DFT results

DFT-r2SCAN predicts that P on N's site next to a vacancy of N in wurtzite GaN in P63mc (charge +1) (remark: such values missed their lab check, which had only other elements) has an initial-state Ga 2p binding-energy shift from the perfect crystal (one atom 1.3 Å from the defect's centre) of 0.92 eV, an initial-state Ga 2p binding-energy shift from the perfect crystal (mean over 2 atoms 2.6 Å from the defect's centre) of 1.15 eV, an initial-state Ga 2p binding-energy shift from the perfect crystal (mean over 2 atoms 2.8 Å from the defect's centre) of 0.42 eV, an initial-state Ga 2p binding-energy shift from the perfect crystal (one atom 3.3 Å from the defect's centre) of 0.83 eV and an initial-state Ga 2p binding-energy shift from the perfect crystal (one atom 3.6 Å from the defect's centre) of 0.39 eV.
DFT-r2SCAN gives a H interstitial next to an O self-interstitial (H_i–O_i) in monoclinic Ga2O3 (charge state +1, at the O site coordinated by 3 Ga at 1.84–1.94 Å) (remark: such values missed their lab check, which had only other elements) an initial-state Ga 2p binding-energy shift from the perfect crystal (one atom 2.3 Å from the defect's centre) of 0.75 eV, an initial-state Ga 2p binding-energy shift from the perfect crystal (one atom 2.4 Å from the defect's centre) of 0.36 eV, an initial-state Ga 2p binding-energy shift from the perfect crystal (one atom 2.6 Å from the defect's centre) of 0.63 eV, an initial-state Ga 2p binding-energy shift from the perfect crystal (one atom 2.9 Å from the defect's centre, the lower in value of 2 sorts there) of 0.39 eV, an initial-state Ga 2p binding-energy shift from the perfect crystal (one atom 2.9 Å from the defect's centre, the higher in value of 2 sorts there) of 0.64 eV and an initial-state Ga 2p binding-energy shift from the perfect crystal (one atom 3.4 Å from the defect's centre) of 0.50 eV.
DFT-r2SCAN predicts that Sb at the Ga position (Sb_Ga) in ZB GaAs (in the q = 0 charge state) (remark: such values missed their lab check, which had only other elements; one k-point can split like atoms by about 0.3 eV) has an initial-state Ga 2p binding-energy shift from the perfect crystal (mean over 3 atoms 3.9 Å from the defect's centre) of 0.02 eV, an initial-state Ga 2p binding-energy shift from the perfect crystal (mean over 6 atoms 4.1 Å from the defect's centre) of -0.07 eV and an initial-state Ga 2p binding-energy shift from the perfect crystal (mean over 3 atoms 4.2 Å from the defect's centre) of 0.12 eV.